DFT results

crystal	system	functional	remark	mean ICOHP of the intact back bonds to N before the modification (surface Ga bonded to 1 F of the added atoms) [eV]	mean ICOHP of the intact back bonds to N after the modification (surface Ga bonded to 1 F of the added atoms) [eV]
GaN(0001) with every outermost Ga singly capped (NH2:NH3 = 3:1), after adsorptive uptake of 7.6 HF nm⁻²	1.05 nm² cell	r2SCAN+rVV10	from a provisional projection; the polar slab has an unscreened field	-5.63	-5.83